First-principles data

orthorhombic magnesium germanium nitride in No. 33, (001) plane strained biaxially by -2.25% by DFT (PBEsol) → mean electron effective mass 0.25 electron masses
Ta₂O₅ (tantalum pentoxide) in No. 65 by DFT (r2SCAN) (remark: doubtful) → mean electron effective mass 0.44 electron masses
indium aluminum oxide InAlO₃ in No. 194, (10-10) plane strained biaxially by +2% by DFT (PBE) → mean electron effective mass 0.25 electron masses
ordered Ge₀.₅Si₀.₅C in No. 187 by PBE+D3(BJ) → mean electron effective mass 0.40 electron masses
Bi₄Ti₃O₁₂ (bismuth titanate) in No. 12 by GLLB-SC → mean electron effective mass 0.83 electron masses
LaBaNaTeO₆ in No. 216 by DFT (PBE) → mean electron effective mass 2.91 electron masses
ordered Na₀.₅Li₀.₅BF₄ in No. 38, (010) plane strained biaxially by +0.5% by DFT (PBEsol) → mean electron effective mass 0.67 electron masses
LiAlS₂ (lithium aluminum disulfide) in No. 47 by PBE+D3(BJ) → mean electron effective mass 0.52 electron masses
lanthanum yttrium scandium oxide LaYSc₂O₆ in No. 164 by DFT (PBEsol) → mean electron effective mass 0.94 electron masses
PbSnO3 in P4mm by rev-vdW-DF2 → mean electron effective mass 0.26 electron masses
barium strontium titanium oxide BaSr₂Ti₃O₉ in No. 164, (0001) plane strained biaxially by +2.25%, remaining dimensions unchanged by DFT (r2SCAN) (remark: doubtful: the result may have an error that comes from the set-up or the analysis) → mean electron effective mass 0.65 electron masses
ordered Ge₀.₅Si₂.₅N₄ in No. 166, at a pressure of 3 GPa by AM05 → mean electron effective mass 0.33 electron masses